First-principles data

PBEsol on HSE06 geometries run on diamond-cubic Ge (Fd-3m), Si on Ge's site next to interstitial H, at the measured lattice, charge 0, spin 1/2, about C3v symmetry, nucleus: Ge with 1 H at 1.74 Å and 3 Ge at 2.41 to 2.42 Å, with the most spin (remark: this charge is never the stable one; probably depends on the cell's size; the isotropic part lacks core polarization) finished: isotropic ⁷³Ge hyperfine constant = -31.0 MHz, anisotropic ⁷³Ge hyperfine coupling constant b (A∥ = a + 2b) = -4.24 MHz
PBEsol on HSE06 geometries run on α-quartz GeO2 (P3121), Hf on Ge's site next to P on Ge's site, charge 0, spin 1/2, about C1 symmetry, nucleus: Ge with 4 O at 1.73 to 1.75 Å, 3.2 Å from the atom with the most spin (remark: this charge is never the stable one; the isotropic part lacks core polarization) finished: isotropic ⁷³Ge hyperfine constant = -42.1 MHz, anisotropic ⁷³Ge hyperfine coupling constant b (A∥ = a + 2b) = -1.04 MHz
DFT-HSE06 run on zincblende SiGe, iron on the silicon site (Fe_Si), an ordered alloy, charge -1, spin 5/2, about Td symmetry, nucleus: Ge with 3 Si at 2.39 Å and 1 Fe at 2.43 Å, 2.43 Å from the atom with the most spin, mean of 4 alike (remark: the ground state is unsure; the isotropic part lacks core polarization) finished: isotropic ⁷³Ge hyperfine constant = -6.04 MHz, anisotropic ⁷³Ge hyperfine coupling constant b (A∥ = a + 2b) = -0.87 MHz